At the transition-state theory with Eckart tunneling on r2SCAN-D4//ωB97X-D3(BJ) level, the gas-phase protolysis WH2Cp2 + HBr → WHCp2Br + H2 (remark: the same calculation in ωB97M-V missed its lab check on rates) shows a log₁₀[k∞(100 °C)/(cm³ molec⁻¹ s⁻¹)] of -25.4, a log₁₀[k∞(200 °C)/(cm³ molec⁻¹ s⁻¹)] of -22.7, a log₁₀[k∞(300 °C)/(cm³ molec⁻¹ s⁻¹)] of -20.9 and a log₁₀[k∞(400 °C)/(cm³ molec⁻¹ s⁻¹)] of -19.7.
According to transition-state theory with Eckart tunneling on PBE0-D3(BJ)//ωB97X-D3(BJ), the abstraction reaction CH3 + Mo(N(CH3)2)4 → Mo(CH3NCH2)(N(CH3)2)3 + CH4 (gas phase) (remark: not checked against measurements; overstated, as the saddle lies below the reactants) has a log₁₀[k∞(100 °C)/(cm³ molec⁻¹ s⁻¹)] of -13.7, a log₁₀[k∞(200 °C)/(cm³ molec⁻¹ s⁻¹)] of -13.8, a log₁₀[k∞(300 °C)/(cm³ molec⁻¹ s⁻¹)] of -13.8 and a log₁₀[k∞(400 °C)/(cm³ molec⁻¹ s⁻¹)] of -13.8.
At the transition-state theory with Eckart tunneling on CCSD(T)//ωB97X-D3(BJ) level, the gas-phase ligand exchange InHCl2 + SiH4 → InH2Cl + SiH3Cl (remark: not checked against measurements; its basis overbinds saddles with such heavy atoms, so the barrier is probably too low) shows a log₁₀[k∞(100 °C)/(cm³ molec⁻¹ s⁻¹)] of -24.7, a log₁₀[k∞(200 °C)/(cm³ molec⁻¹ s⁻¹)] of -22.3, a log₁₀[k∞(300 °C)/(cm³ molec⁻¹ s⁻¹)] of -20.6 and a log₁₀[k∞(400 °C)/(cm³ molec⁻¹ s⁻¹)] of -19.5.
At the transition-state theory with Eckart tunneling on r2SCAN-D4//ωB97X-D3(BJ) level, the gas-phase protolysis RhCl3 + PH3 → Rh(PH2)Cl2 + HCl (remark: the same calculation in ωB97M-V missed its lab check on rates; in ωB97M-V at 300 °C it's limited by collisions, so only an upper bound; a ground state's spin is unsure; needs a change of spin, so may be far slower; overstated, as the saddle lies below the reactants) shows a singlet-channel log₁₀[k∞(100 °C)/(cm³ molecule⁻¹ s⁻¹)] of -9.4, a singlet-channel log₁₀[k∞(200 °C)/(cm³ molecule⁻¹ s⁻¹)] of -9.3, a singlet-channel log₁₀[k∞(300 °C)/(cm³ molecule⁻¹ s⁻¹)] of -9.3 and a singlet-channel log₁₀[k∞(400 °C)/(cm³ molecule⁻¹ s⁻¹)] of -9.3.